Calculations on a (110)-oriented Ba2Al surface (space group C2/m) (d_slab = 8.8 Å) with r2SCAN+rVV10 yield a density of states within about 0.2 eV of the Fermi energy of 1.174 states/eV per atom.